DFT results

CsPt2Sn(0001) (R-3m) was studied in DFT (PBE), where its surface energy equals 0.18 J m⁻².